Formula, Space group, Case, Functional, Remark, Result
Pt4SeS7, "P3m1, no. 156", -, HSE, -, calculated band gap 0.97 eV
ZrGeTe, P4/nmm, "(100) surface, 5.8 Å film", MACE-MPA-0 (machine-learned potential), -, surface energy 1.11 J/m²
CuBiOTe (100), "P4/nmm, no. 129", thickness t = 6.0 Å, r2SCAN+rVV10, doubtful, density of states within about 0.2 eV of the Fermi level 0.145 states/eV per atom
FeScO3, "R32, no. 155", "neutral O vacancy (VO) (next to 2 Fe), 40-site supercell", PBEsol0, -, calculated gap between filled and empty levels 2.405 eV; net spin moment of the cell 0.000 μB; largest spin moment on one atom 3.940 μB